First-principles data

amorphous HfO2 with 6.7 OH per nm², bis(cyclopentadienyl)dimethylhafnium adsorbed on a full inhibitor layer of acetylacetone (enol) (bound by Hacac + OH* → C5H7O2* + H2O; 3.3 per nm²), 1.19 nm² cell | transition-state theory on ωB97M-V//r2SCAN+rVV10 (remark: not checked against measurements; one patch of a glass that a learned potential made; with estimated vibrations) | Arrhenius activation energy E$_{a}$,des for desorption of the intact molecule, T = 250 °C: 0.64 eV | common logarithm of k$_{des}$ in s⁻¹ for the molecularly adsorbed species leaving intact at 150 °C: 10.1 | common logarithm of k$_{des}$ in s⁻¹ for the molecularly adsorbed species leaving intact at 250 °C: 11.6 | common logarithm of k$_{des}$ in s⁻¹ for the molecularly adsorbed species leaving intact at 350 °C: 12.6
dried a-SiO$_{2}$ with strained, exposed Si sites and 1.4 free OH/nm², Si3H8 adsorbed, 1.45 nm² periodic slab model | transition-state theory on HSE06-D3(BJ)//r2SCAN+rVV10 (remark: not checked against measurements; one patch of a glass that a learned potential made; the slab has a lower form) | Arrhenius activation energy E$_{a}$,des for desorption of the intact molecule, T = 250 °C: 0.63 eV | common logarithm of k$_{des}$ in s⁻¹ for the molecularly adsorbed species leaving intact at 150 °C: 9.6 | common logarithm of k$_{des}$ in s⁻¹ for the molecularly adsorbed species leaving intact at 250 °C: 11.1 | common logarithm of k$_{des}$ in s⁻¹ for the molecularly adsorbed species leaving intact at 350 °C: 12.0 | common logarithm of k$_{des}$ in s⁻¹ for the molecularly adsorbed species leaving intact at 450 °C: 12.7
a-Si$_{3}$N$_{4}$ with 4.3 NH$_{2}$/nm² and 4.3 NH/nm², bis(tert-butylimido)bis(dimethylamido)molybdenum adsorbed on a full inhibitor layer of acetylacetone (enol) (bound by Hacac + NH2* → C5H7O2* + NH3; 3.4 per nm²), 1.16 nm² periodic slab model | transition-state theory on r2SCAN+rVV10 (remark: not checked against measurements; crowded by its periodic images; one patch of a glass that a learned potential made; the slab has a lower form; with estimated vibrations) | Arrhenius activation energy E$_{a}$,des for desorption of the intact molecule, T = 250 °C: 0.75 eV | log₁₀ of the Arrhenius prefactor for desorption of the intact molecule, in s⁻¹, at 250 °C: 19.7 | common logarithm of k$_{des}$ in s⁻¹ for the molecularly adsorbed species leaving intact at 150 °C: 10.8 | common logarithm of k$_{des}$ in s⁻¹ for the molecularly adsorbed species leaving intact at 250 °C: 12.5
clean Ru(0001) surface, bis(cyclopentadienyl)ruthenium adsorbed on a full inhibitor layer of acetylacetone (enol) (bound by Hacac → C5H7O2* + ½ H2; 2.5 per nm²), less one molecule per cell,, 1.57 nm² periodic slab model | transition-state theory on rev-vdW-DF2//r2SCAN+rVV10 (remark: not checked against measurements; with estimated vibrations) | Arrhenius activation energy E$_{a}$,des for desorption of the intact molecule, T = 250 °C: 0.55 eV | common logarithm of k$_{des}$ in s⁻¹ for the molecularly adsorbed species leaving intact at 150 °C: 9.7 | common logarithm of k$_{des}$ in s⁻¹ for the molecularly adsorbed species leaving intact at 250 °C: 11.0 | common logarithm of k$_{des}$ in s⁻¹ for the molecularly adsorbed species leaving intact at 350 °C: 11.8
bare W(110), 1,3-dimethylimidazol-2-ylidene adsorbed, 1.13 nm² cell | transition-state theory on r2SCAN+rVV10 | Arrhenius activation energy E$_{a}$,des for desorption of the intact molecule, T = 250 °C: 4.07 eV | log₁₀ of the Arrhenius prefactor for desorption of the intact molecule, in s⁻¹, at 250 °C: 19.4 | common logarithm of k$_{des}$ in s⁻¹ for the molecularly adsorbed species leaving intact at 150 °C: -29.2 | common logarithm of k$_{des}$ in s⁻¹ for the molecularly adsorbed species leaving intact at 250 °C: -19.9 | common logarithm of k$_{des}$ in s⁻¹ for the molecularly adsorbed species leaving intact at 350 °C: -13.6 | common logarithm of k$_{des}$ in s⁻¹ for the molecularly adsorbed species leaving intact at 450 °C: -9.1
amorphous Al$_{2}$O$_{3}$ surface bearing 7.2 OH groups per nm², MoO2Cl2 adsorbed on a full inhibitor layer of butylamine (bound by BuNH2 + OH* → C4H10N* + H2O; 3.6 per nm²), 1.11 nm² periodic slab model | transition-state theory on rev-vdW-DF2//r2SCAN+rVV10 (remark: not checked against measurements; one patch of a glass that a learned potential made; the slab has a lower form; with estimated vibrations) | Arrhenius activation energy E$_{a}$,des for desorption of the intact molecule, T = 400 °C: 0.76 eV | common logarithm of k$_{des}$ in s⁻¹ for the molecularly adsorbed species leaving intact at 250 °C: 10.4 | common logarithm of k$_{des}$ in s⁻¹ for the molecularly adsorbed species leaving intact at 400 °C: 12.1 | common logarithm of k$_{des}$ in s⁻¹ for the molecularly adsorbed species leaving intact at 550 °C: 13.1
bare Mo(110), MoCl5 adsorbed on a full inhibitor layer of butanethiol (bound by BuSH → C4H9S* + ½ H2; 5.9 per nm²), less one molecule per cell,, 1.54 nm² cell | transition-state theory on r2SCAN+rVV10 (remark: not checked against measurements; it binds more strongly between the inhibitors; the adsorbed precursor is ionized, so this holds only at about one per cell; with estimated vibrations) | Arrhenius activation energy E$_{a}$,des for desorption of the intact molecule, T = 400 °C: 2.08 eV | log₁₀ of the Arrhenius prefactor for desorption of the intact molecule, in s⁻¹, at 400 °C: 16.8 | common logarithm of k$_{des}$ in s⁻¹ for the molecularly adsorbed species leaving intact at 250 °C: -3.3 | common logarithm of k$_{des}$ in s⁻¹ for the molecularly adsorbed species leaving intact at 400 °C: 1.2 | common logarithm of k$_{des}$ in s⁻¹ for the molecularly adsorbed species leaving intact at 550 °C: 4.1
amorphous TiO2 with 4.1 OH per nm², tetrakis(dimethylamido)hafnium adsorbed on a full inhibitor layer of bis(dimethylamino)dimethylsilane (bound by SiMe2(NMe2)2 + H* → SiC4H12N* + C2H7N; 2.0 per nm²), 1.46 nm² cell | transition-state theory on r2SCAN+rVV10 (remark: not checked against measurements; one patch of a glass that a learned potential made; with estimated vibrations) | Arrhenius activation energy E$_{a}$,des for desorption of the intact molecule, T = 250 °C: 0.76 eV | log₁₀ of the Arrhenius prefactor for desorption of the intact molecule, in s⁻¹, at 250 °C: 19.1 | common logarithm of k$_{des}$ in s⁻¹ for the molecularly adsorbed species leaving intact at 150 °C: 10.0 | common logarithm of k$_{des}$ in s⁻¹ for the molecularly adsorbed species leaving intact at 250 °C: 11.7 | common logarithm of k$_{des}$ in s⁻¹ for the molecularly adsorbed species leaving intact at 350 °C: 12.9